compound  symmetry  case  measured  theory  remark  result
Hf8Ni4As3P  Cm  -  -  HISS  doubtful: it includes the strain energy of another functional's geometry  alloy formation enthalpy from the P21/m parent compounds Hf2NiP and Hf2NiAs 1.819 meV/atom
TaPtS2Se2  -  2D form  -  LDA  -  DOS within ~0.4 eV of E_F 0.482 states/eV per atom
TiAl3  I4/mmm, tetragonal  rhenium substitutional on titanium (site 1 of 2), x_Re = 25%  -  PBEsol  -  DOS within ~0.4 eV of E_F 0.463 states/eV per atom
Ti4O5  I4/m, tetragonal  -  -  PBEsol+DMFT  -  maximum dynamically screened moment of a d shell in the paramagnetic state 0.169 μB; max. instantaneous d moment 1.435 μB
HfGe2Si3N8  C2/m, monoclinic  neutral germanium on the silicon site (4-fold site), simulation box of 56 atoms  -  HISS  -  computed largest energy gap near the Fermi level 3.254 eV; computed E_LUMO − E_HOMO 3.254 eV
(110) Se surface  Cmcm, orthorhombic  thickness t = 8.7 Å  Se (P3121): mean surface energy = 0.291 J/m² (sessile drop)  PBEsol  -  specific surface energy 0.29 J/m^2
Ru3Ir2Cu2Al3  P-1, triclinic  neutral ruthenium-site vacancy (14-fold site), 30-atom supercell, referenced to the pure elements  -  PET-OMat-S (machine-learned potential)  -  formation energy E_f 1.01 eV
In4GaAl2N7  Cm, monoclinic  -  -  LDA  -  computed largest energy gap near the Fermi level 0.617 eV; computed E_LUMO − E_HOMO 0.617 eV
(100) CoPtNi2 surface  I-4m2, tetragonal  thickness t = 5.4 Å  -  r2SCAN  -  mean nearest-neighbour distance 2.518 Å; vertical distance between the film's topmost and bottommost nuclei 3.623 Å; minimum distance between any two atoms 2.498 Å
(001) RbSmC2O6 surface  C2/c, monoclinic  thickness t = 6.7 Å  -  PBEsol  -  DOS within ~0.2 eV of E_F 0.724 states/eV per atom; spin polarization near the Fermi level 100 %; largest on-site spin moment 5.018 μB
CaTaIr  P4/nmm  -  -  HSE06  -  computed VBM–CBM gap 0.00 eV
MgTi  P4/nmm  (101) surface, 16.4 Å film  -  SCAN+rVV10  -  workfunction 3.69 eV
Pt2AuCu  P63/mmc  Zn substituting for Cu, 25% Zn  -  PBEsol  -  DOS within ~0.4 eV of E_F 0.577 states/eV per atom
Ti6C3O2  C2/m, monoclinic  -  -  PBEsol  -  formation energy from the elements -1.64 eV/atom
Mg2PdZn5  I4/mmm, tetragonal  -  -  PBEsol  -  DOS within ~0.4 eV of E_F 0.312 states/eV per atom
Y2I2Cl  C2/m, monoclinic  hafnium substitutional on yttrium (next to 1 Cl), 1/12 substitution  -  r²SCAN+D3(BJ)  -  net spin magnetic moment per cell 1 μB; largest on-site spin moment 0.407 μB